{"compound": "Ga4TiO8", "space_group": "C2/m", "system": "at 2 GPa", "method": "r2SCAN", "conduction-band effective mass [m_0]": 1.14}
{"compound": "NaSbV4O12", "space_group": "P-1", "system": "+2% biaxial strain in the (001) plane", "method": "HSE06", "theoretical electronic band gap [eV]": 2.47}
{"compound": "InTa3Bi5", "space_group": "P6/mmm", "method": "r2SCAN", "unit-cell parameter a [Å]": 5.821, "length of lattice vector c [Å]": 8.992, "mass per unit volume [g cm⁻³]": 10.72, "mean nearest-neighbor separation [Å]": 3.066, "shortest center-to-vertex distance in the Bi coordination polyhedron [Å]": 2.910, "longest Bi bond length in the first coordination shell [Å]": 3.361}
{"compound": "CsKP3", "space_group": "Fmmm", "method": "HSE06", "theoretical electronic band gap [eV]": 1.34}